At the GGA-PBEsol level, Ca/Hf co-doped SrTiO3 perovskite (6 Ca replacing Sr and 6 Hf replacing Ti per 8 f.u.) (quasi-random site occupation (one cell), zero-stress geometry) (remark: not checked against measurements; the perovskite cell's tilts and polarity may come from its cation order) shows a relative energy ΔE referenced to 0.25 perovskite SrTiO3 and 0.75 perovskite CaHfO3 of 94.7 meV per formula unit.